the gas-phase dissociation BH(NMe2)⁺ → B(NMe2)⁺ + H
functional: ωB97M-V//ωB97X-D3(BJ)
remark: not checked against measurements
reaction energy for dissociation at 0 K: 5.05 eV

interstitial Mo in amorphous Zr2Al2O7, q = +4, average of the lowest-energy sites of the cells
functional: r2SCAN
remark: this method missed its lab check; a learned potential made the glass
d_min(Mo–X), X = any neighbouring atom: 1.92 Å

Hf(OEt)4 adsorbed on α-cristobalite SiO2(101) with 2.4 OSiMe3 and 2.4 OH per nm², not dissociated, surface concentration 0.61E14 cm-2
functional: r²SCAN+rVV10
remark: one of several forms of this termination
shortest donor-H-to-acceptor distance in O-H···O hydrogen bonds from the surface: 1.78 Å
largest Hf-O bond length change upon adsorption: 0.044 Å
largest C-O bond length change upon adsorption: 0.029 Å

gas-phase fragmentation of precursor ion [SeO2Br2]⁺ to rearranged product ion [SeO2Br]⁺ by neutral loss of Br
functional: ωB97M-V//ωB97X-D3(BJ)
remark: not checked against measurements; the ion is at best metastable
reaction energy for dissociation at 0 K: -0.70 eV